* rhombohedral CsCuIn₂Br₈ (space group R3̄): r2SCAN+rVV10 heat of formation -1.05 eV/atom
* Pb2RhF8 (space group P-1): r²SCAN heat of formation -2.21 eV/atom